HSE06-D3(BJ)//r2SCAN+rVV10 gives the reaction O-GeH3* + H2O → O-GeH2(OH)* + H2 (co-reactant's ligand exchange; following O-H* + Ge2H6 → O-GeH3* + GeH4; the grafted Ge is bonded to one O of the surface; GeH3 = germyl) on hydroxylated α-cristobalite SiO2(101) (single silanols, 4.9 OH/nm²) (cell area 1.63 nm²) an energy of the slab's lowest unoccupied state relative to the vacuum level after reaction and removal of any gas-phase product of -1.26 eV. HSE06-D3(BJ)//r2SCAN+rVV10 gives the reaction O-H* + B(NMe2)3 → O-B(NMe2)2* + HNMe2 (first ligand exchange) on hydroxylated α-phase Al2O3(0001) at 15.3 bridging OH per nm² (cell area 1.37 nm²) an energy of the slab's lowest unoccupied state relative to the vacuum level after reaction and removal of any gas-phase product of -0.79 eV. HSE06-D3(BJ)//r2SCAN+rVV10 gives the reaction O-Ti(NMe2)3* + H2O → O-Ti(NMe2)2(OH)* + HNMe2 (co-reactant's ligand exchange; following O-H* + Ti(NMe2)4 → O-Ti(NMe2)3* + HNMe2; the grafted Ti is bonded to two O of the surface) on hydroxylated monoclinic ZrO2(-111), with 4.5 bridging OH per nm² (1.33 nm² cell) an energy of the slab's lowest unoccupied state relative to the vacuum level after reaction and removal of any gas-phase product of -1.70 eV. r2SCAN+rVV10 gives the reaction O-H* + InMe3 → O-InMe2* + CH4 (first ligand exchange) on Si(111), with one OH on each top Si atom (1.15 nm² cell) (remark: its k-points omit Γ, so the gap may be too wide) an energy of the slab's lowest unoccupied state relative to the vacuum level after reaction and removal of any gas-phase product of -3.17 eV. HSE06-D3(BJ)//r2SCAN+rVV10 predicts that the etch step (*C)3Si• + CH3F(g) → (*C)3SiF + CH3(g) (the dangling bond taking F from CH3F) on H-terminated 4H-SiC(0001) (one H per surface Si atom) (cell area 0.98 nm²) (remark: on the hexagonally stacked one of this polytype's two terraces) has a slab LUMO energy vs. vacuum after reaction, with any gas-phase product removed of -3.29 eV.